First-principles data

crystal  symmetry  system  functional  remark  result  lab value
CoPdAu2In  P3m1  substitutional Mg impurity at the In site (Mg(In)), on 1 of 6 sublattice sites  PBEsol  -  density of states N(E) averaged over approximately E_F ± 0.4 eV 0.948 states/eV per atom; DOS spin polarization near E_F 0.75 %; total magnetic moment per cell 0.140 μB; largest single-site spin moment (m_max) 1.878 μB  -
Co2Al3Si  Fd-3m  -  r2SCAN  -  density of states N(E) averaged over approximately E_F ± 0.4 eV 0.318 states/eV per atom  -
Na2AgAsS4  I-4  neutral S-on-Ag antisite, 32-atom cell  WC  -  total magnetic moment per cell 1 μB; largest single-site spin moment (m_max) 0.244 μB  -
Sr2Mg4Sn3Bi  P-4m2  neutral Mg-on-Sn antisite defect (Mg(Sn)) (5-fold site), 30-atom cell, chemical potentials of the pure elements  r2SCAN+SOC  doubtful: it includes the strain energy of another functional's geometry  formation energy E_f 2.45 eV  -
Hg2Zn3S4Se  I-4m2  neutral Zn-on-Hg antisite, 30-atom cell, from the pure elements  HSE06  -  formation energy E_f -1.42 eV  -
Ga5N2As2Sb  R3m  -  PBEsol  -  elastic stiffness coefficient c44 33.78 GPa; polycrystalline Poisson's ratio ν (Hill average) 0.288; v_L (polycrystal) 4.820 km/s; polycrystalline shear wave velocity 2.628 km/s; θ_D from elastic constants 328.1 K  -
Ta5Cu  C2/m  -  HSE06  -  calculated bandgap 0.00 eV  -
IrCo3Ni2  P3m1  (11-20)-oriented surface, 6.4 Å thin film  r2SCAN  -  electron work function 4.51 eV  -
Hf2TiN  Immm  (010)-oriented surface, 8.1 Å thin film  HSE06  doubtful: it includes the strain energy of another functional's geometry  specific surface energy 2.01 J/m^2  -
SrIrNiZn  -  (11-20) film, about 8 Å thick, with Pt for the outermost Ir  PBEsol  -  density of states N(E) averaged over approximately E_F ± 0.2 eV 0.696 states/eV per atom  -
Fe4Pt5Ni  P4/mmm  substitutional Mn impurity at the Pt site (Mn(Pt)) (site 3 of 3), 20% Mn doping  r2SCAN  -  a-axis length 2.727 Å; c lattice constant 18.35 Å; ⟨d⟩ from the doped site to its 12 NNs 2.676 Å; volumetric strain based on volume per atom -0.753 %  -
MgSc2O  R3m  (11-20) surface, 9.6 Å film  HSE06  -  electron work function 3.24 eV  -
Mg2Sc3Cu  P4/mmm  (110) surface, 9.2 Å film  r2SCAN  -  specific surface energy 1.20 J/m^2  -
Hf3SnTe4  I4mm  -  rVV10  -  ΔE_f -0.38 eV atom⁻¹  -
Sr2As  I4/mmm  -  r2SCAN  -  a-axis length 4.819 Å; c lattice constant 16.90 Å; density 4.232 g/cm3; mean NN distance 3.189 Å; minimum distance between any two atoms 3.133 Å  -
ordered Ge2.75Si0.25C  Pm  neutral vacancy on the Ge sublattice (V(Ge)) (site 5 of 11), 48-atom cell, chemical potentials of the pure elements  MACE-MPA-0 (machine-learned potential)  -  formation energy E_f -0.20 eV  -
CoNi2Te2  Ibam  (010) surface, 20.7 Å film  HSE06  -  electron work function 4.59 eV  -
MgNb2Ir3  P4/mmm  -  LDA  -  density of states N(E) averaged over approximately E_F ± 0.4 eV 0.732 states/eV per atom  -
Sb2Se2Te  R-3m  -  rVV10  -  a-axis length 4.219 Å; c lattice constant 29.48 Å  a = 4.105 Å (tetradymite type)
Fe5Ir  P4/mmm  (101)-oriented surface, 8.0 Å thin film  r2SCAN  -  mean NN distance 2.468 Å; film thickness measured between the outermost atomic centers 7.191 Å; minimum distance between any two atoms 2.388 Å  -
Ag5Cu6Al  Cm  neutral vacancy on the Ag sublattice (V(Ag)) (next to 7 Ag and 6 Cu), 36-atom host supercell  r2SCAN  -  density of states N(E) averaged over approximately E_F ± 0.4 eV 0.275 states/eV per atom  -
Hf2Ni2Ga  -  (101) film, about 12 Å thick (on the ordered crystal's own axes), with Pt for the outermost Ni  HSEsol  -  electron work function 3.70 eV  -
La2YLuO6  R3  -  B3PW91  -  calculated largest energy gap near the Fermi level 5.881 eV; calculated gap between the highest occupied and lowest unoccupied levels 5.881 eV  -
Cs4TeHI  I4mm  (100)-oriented surface, 5.6 Å thin film  HSEsol  -  calculated bandgap 2.57 eV  -